First-principles data

Compound  Space group  Case  Method  Energy relative to the unstrained cell [meV/atom]  Mean in-plane stress, positive in tension [GPa]
SnSi₅C₆  #156  -0.8% (0001) biaxial strain  DFT (PBEsol)  2.392  -4.267